With SOGGA, we obtain for LaYbSe2S (Cmc21, #36) a hole mass (harmonic mean over directions) of 0.499 m_e, a shear modulus (Hill average) of 28.24 GPa, a Young's modulus (Hill average) of 74.84 GPa, a highest zone-centre vibration of the computed cell of 267.8 cm⁻¹, an energy of mixing from LaYbS3 and LaYbSe3 in the Cmcm structure of 24.18 meV/atom and a Poisson's ratio (Hill average) of 0.325.
With PBEsol, we obtain for Ba7SrPb2Te10 (Amm2, #38) a hole mass (harmonic mean over directions) of 0.410 m_e.
Calculations on Mg2ZnCd2O5 (Cm, #8) with r2SCAN (remark: doubtful) yield a hole mass (harmonic mean over directions) of 0.840 m_e.
With HSE06, we obtain for ScIn2Ga2N5 (Cm, #8) (remark: doubtful) a hole mass (harmonic mean over directions) of 0.577 m_e.
Calculations on an isolated sheet of MoSeTe (P63mc, #186) (2L) with rev-vdW-DF2 (remark: doubtful) yield a hole mass (harmonic mean over directions) of 1.784 m_e.
Calculations on BeMg3S4 (I-42m, #121) with HSE06 yield a hole mass (harmonic mean over directions) of 0.643 m_e.
With BEEF-vdW, we obtain for LiAgScAlSe4 (I-4, #82) a hole mass (harmonic mean over directions) of 2.446 m_e and an energy of mixing from LiAgAl2Se4 and LiAgSc2Se4 in the I-4 structure of 1.930 meV/atom.
With TM, we obtain for ordered Ba0.5Sr0.5Te (R-3m, #166) a hole mass (harmonic mean over directions) of 0.400 m_e.